Computed values

Task: estimate the HSE06 (partly with r²SCAN force constants) + T-matrix and Boltzmann transport result for Li(i) in rutile tin dioxide (defect charge +1, conc. 1E20 cm-3, temp. 300 K, relaxation-time approx., w/o free-carrier scattering) (remark: the same calculation in r2SCAN missed its lab check on dopants that give free carriers; the defect's scattering is probably a little low).
Answer: frequency below which phonons contribute 50% of κ_L 2.9 THz and mean free path below which phonons carry 50% of the heat 84 nm

Q: What does r²SCAN + T-matrix and Boltzmann transport give for N(i) in zincblende boron phosphide (F-43m, #216) (defect charge -1, conc. 1E20 cm-3, temp. 300 K, relaxation-time approx., w/o free-carrier scattering) (remark: this method missed its lab check on dopants that give free carriers; may not be converged in the phonon mesh; rough, as an atom is too loosely held to be harmonic)?
A: The frequency below which phonons contribute 50% of κ_L is 4.1 THz and the mean free path below which phonons carry 50% of the heat is 720 nm.